Simulation summary

Pb2ZrTiO6 (space group R3m), iron atom occupying a lead lattice site, site 3a, first coordination shell 9 × O, average site–O distance 2.77 Å | DD-RSH-CAM (remark: a lower state may be missing; less sure for a partly filled d or f shell; this method missed its lab check) | transition level ε(+/3+) measured from the VBM: 0.31 eV | transition level ε(+/3+) measured down from the CBM: 4.10 eV | transition level ε(0/+) measured from the VBM: 1.99 eV | transition level ε(0/+) measured down from the CBM: 2.43 eV
Sn_i in amorphous Ta3N5, averaged over the lowest-energy site in each cell | HSE06 on r2SCAN geometries (remark: not checked against measurements; a learned potential made the glass) | transition level ε(2+/4+) measured from the VBM: 1.59 eV
MgAl2O4 spinel (space group Fd-3m), interstitial tungsten atom | hybrid DFT (HSE06) (remark: a lower state may be missing; the guest may have taken a host atom's site; spin-orbit coupling matters here, and is left out; less sure for a partly filled d or f shell; an unsure finite-size correction; the host's gap may be too narrow; this method missed its lab check) | transition level ε(5+/6+) measured from the VBM: 0.88 eV | transition level ε(5+/6+) measured down from the CBM: 6.30 eV
free-standing puckered GeSe ML with S at one Se site | rev-vdW-DF2 (remark: the same atoms are lower as another defect; an unsure charge correction; its spin or shape changed in this method; such values missed their lab check) | transition level ε(2−/0) measured from the VBM: 1.85 eV | transition level ε(2−/0) measured down from the CBM: -0.66 eV | position of the 0/-2 defect transition level relative to E_vac: -2.86 eV